| Formula | Symmetry | Functional | Remark | E_form [eV/atom] | measured |
|---|---|---|---|---|---|
| HfTiPt3 | Cmcm, no. 63 | MACE-MPA-0 (machine-learned potential) | - | -1.01 | - |
| CaHfO3 | R-3 | LDA | doubtful: it includes the strain energy of another functional's geometry | -3.79 | CaHfO3 (Pnma): formation enthalpy = -433 kcal/mol (298 K) |
| Cr2Rh3 | I4/mmm, no. 139 | PET-OMat-S (machine-learned potential) | - | -0.09 | - |
| Zn4TeSSe2 | Pm | PBEsol | - | -0.60 | - |
| CoNiCu2 | C2/m, no. 12 | PET-OMat-S (machine-learned potential) | - | 0.13 | - |
| Mg4Sc5Al | P4/mmm, no. 123 | MACE-MPA-0 (machine-learned potential) | - | -0.12 | - |
| Mg4Hf4SbAs3 | Amm2, no. 38 | r²SCAN | - | -0.59 | - |
| CsRb3Cu2As2 | Pm | PBEsol | - | -0.29 | - |